Computed values

the reaction cyclo[C(CHCH3)CHCH(O)CHCH]* → cyclo[C(CCH3)CHCH(O)CHCH]* + H* on Ru(10-11); RPBE//rev-vdW-DF2; forward barrier E$_{a}$,fwd, referenced to the adsorbed reactant 0.45 eV
OSiO* dissociation to SiO* + O* at the (110) surface of molybdenum; optB88-vdW//rev-vdW-DF2 (remark: the same calculation in rev-vdW-DF2 missed its lab check); forward barrier E$_{a}$,fwd, referenced to the adsorbed reactant 0.21 eV